r2SCAN+rVV10//rev-vdW-DF2 predicts that single CH3CH(CH3)O elimination, TiO(CH3CH(CH3)O)2* → TiO(CH3CH(CH3)O)* + CH3CH(CH3)O*, on N/Ti-terminated TiN(100) (remark: the same calculation in rev-vdW-DF2 missed its lab check) has an activation barrier from the adsorbed reactant of 1.98 eV. r2SCAN+rVV10//rev-vdW-DF2 predicts that CHCC* → CH* + C2* on the Sc/Si-terminated ScSi(010) surface (lattice parameters c < a < b) (remark: the same calculation in rev-vdW-DF2 missed its lab check) has an activation barrier from the adsorbed reactant of 1.41 eV.